Simulation summary

## monoclinic Ba2Mg6In (space group C2/m), substitutional Sr on the Ba site (Sr_Ba), 1 in 8
r²SCAN+SOC results
remark: doubtful: it includes the strain energy of another functional's geometry
substitution energy E_sub: 0.0 eV

## monoclinic FePt3Ga (space group C2/c), (100) face, 6.5 Å film
r²SCAN+rVV10 results
remark: doubtful
spin polarization near EF: -11.97 %

## rhombohedral Mg3Au2Ag2 (space group R-3m)
TASK results
density of states within about 0.2 eV of the Fermi energy: 0.253 states/eV per atom

## orthorhombic AgSnInSe3 (space group Cmcm)
r²SCAN+rVV10 results
enthalpy of formation: -0.4 eV per atom

## monoclinic Mg3CdSn2O8 (space group Pm)
r²SCAN results
electron band mass: 0.30 m_e

## In6Ga2TeSe7 (space group Cm)
PBEsol+D3(BJ) results
electron band mass: 0.09 m_e

## CsKNiC4N4 (space group C2/c), neutral N vacancy (site 1 of 2), 44-atom cell
GGA-PBEsol results
total spin magnetic moment of the cell: 1 μB
maximum local spin moment: 0.200 μB

## trigonal Na3Sr3P2Sb (space group P31m)
HSEsol results
calculated largest spacing between adjacent energy levels near the Fermi level: 1.534 eV
calculated energy gap between occupied and unoccupied states: 1.534 eV

## rhombohedral CuS2 (space group R-3m)
r²SCAN results
density of states within about 0.2 eV of the Fermi energy: 0.413 states/eV per atom
Fermi velocity averaged over the Fermi surface: 6.298 10⁵ m/s

## In2VO5 (space group Cmcm), (001) surface, 5.1 Å film
SevenNet-0 (machine-learned potential) results
surface energy: 0.8 J/m²

## tetragonal FePd2Au (space group P4/mmm), (110) face, 3.9 Å film
GGA-PBEsol results
net spin moment: 1.0 Bohr magnetons per atom

## tetragonal FePd3 (space group I4/mmm)
GGA-PBEsol results
longitudinal sound speed in the polycrystalline material: 5.159 km/s
aggregate shear-wave velocity VS: 2.558 km/s
ΘD (elastic): 354.6 K

## tetragonal LuScV2O8 (space group I-4)
GGA-PBEsol results
remark: doubtful
electron band mass: 2.66 m_e

## Cs2LiFeCl6 (space group Fm-3m), (110) surface, 14.1 Å film
MS-PBEl results
remark: not the ground state
valence band maximum below the vacuum level: 6.6 eV

## trigonal HgGaTeI (space group P3m1), free-standing 2D crystal, 1 layer
optB88-vdW results
remark: doubtful: it includes the strain energy of another functional's geometry
enthalpy of formation: -0.4 eV per atom

## tetragonal RhPd3 (space group I4/mmm)
DFT-LDA results
net spin moment: 0.2 Bohr magnetons per atom

## cubic Li6FeCl8 (space group Fm-3m)
AM05 results
spin polarization near EF: -100 %
maximum local spin moment: 3.446 μB

## tetragonal BaPtSn3 (space group I4mm), substitutional Sb on the Sn site (Sb_Sn) (8-fold site), 1 in 15
r²SCAN+SOC results
density of states within about 0.4 eV of the Fermi energy: 0.314 states/eV per atom

## tetragonal InSb (space group P42/mnm), (101) face, 12.0 Å film
GGA-PBEsol results
valence band maximum below the vacuum level: 4.7 eV
expt.: InSb (F-43m): ionisation energy 4.8 eV (photoemission threshold)

## Hg3ZnTe4 (space group Amm2), Tl substituting for Hg (site 1 of 2), 1 in 12
r²SCAN results
calculated energy gap between occupied and unoccupied states: 0.000 eV

## cubic Ca6Ag16N (space group Im-3m), neutral Ag vacancy (V_Ag) (6-fold site), 46-atom cell
DFT-LDA results
density of states within about 0.4 eV of the Fermi energy: 0.370 states/eV per atom

## monoclinic TiPd7 (space group C2/m), substitutional Cd on the Pd site (Cd_Pd) (next to 12 Pd), 1 in 28
r²SCAN results
unit-cell parameter a: 5.549 Å
lattice parameter b: 5.549 Å
lattice constant c: 8.262 Å
average distance from the impurity site to the 12 nearest atoms: 2.819 Å
lattice volume change on a per-atom basis: 0.827 %

## rhombohedral WTi2VC4 (space group R3m), (11-20) face, 4.5 Å film
SOGGA results
remark: doubtful: it includes the strain energy of another functional's geometry
surface energy: 3.7 J/m²

## trigonal HfNiCuIn (space group P-3m1), neutral Ni-on-Cu antisite (Ni_Cu), 32-atom cell
r²SCAN+rVV10 results
density of states within about 0.4 eV of the Fermi energy: 0.486 states/eV per atom

## tetragonal Ta2Nb2Ru (space group I4/mmm), (001) face, 16.3 Å film
MVS results
vacuum work function: 4.0 eV

## rhombohedral AuBi2Te (space group R-3m), (11-20) face, 6.3 Å film
r²SCAN results
average distance from each atom to its closest neighbor: 2.903 Å
film thickness (nucleus to nucleus): 4.502 Å
shortest interatomic distance d_min: 2.769 Å

## TiMo3STe7 (space group Pm)
rVV10 results
unit-cell parameter a: 6.241 Å
lattice parameter b: 3.578 Å
lattice constant c: 13.99 Å

## monoclinic Al4In3GaN8 (space group Cm)
SevenNet-l3i5+D3(BJ) (machine-learned potential) results
enthalpy of formation: -0.8 eV per atom

## triclinic Ru2OsP12 (space group P1)
r²SCAN+rVV10 results
absorption edge at α = 10 μm⁻¹: 2.038 eV
reflectivity at 589 nm: 43.30 %
n at 589 nm: 4.778
extinction coefficient at 589 nm: 0.568
n at 193 nm: 2.179
extinction coefficient at 193 nm: 3.000

## monoclinic Fe6CoPtNi4 (space group Cm)
WC results
density of states within about 0.4 eV of the Fermi energy: 0.876 states/eV per atom
spin polarization near EF: -49.87 %
maximum local spin moment: 2.778 μB

## monoclinic MgWO4, substitutional Si on the W site (Si_W), 1 in 4
GGA-PBEsol results
unit-cell parameter a: 4.623 Å
lattice parameter b: 5.625 Å
lattice constant c: 4.897 Å
average distance from the impurity site to the 6 nearest atoms: 1.793 Å
lattice volume change on a per-atom basis: -2.946 %

## SrNi2F6 (space group P-31m), (11-20) surface, 7.8 Å film
r²SCAN+rVV10 results
remark: doubtful: it includes the strain energy of another functional's geometry
surface energy: 0.8 J/m²